First-principles data

Q: What does RPBE on r2SCAN geometries give for Sn solute in CuAl<sub>2</sub> [I4/mcm] (rich limits set by the pure elements or spontaneous vacancies, ignoring other compounds) (remark: the same calculation in r2SCAN missed its lab check; this route is in doubt)?
A: The equilibrium activation energy for diffusion by the Al vacancy mechanism, relative to its most stable site (Cu-rich limit) is 1.53 eV and the activation energy for Al-vacancy-mediated diffusion at equilibrium under Al-rich conditions, referenced to the most stable site is 1.76 eV.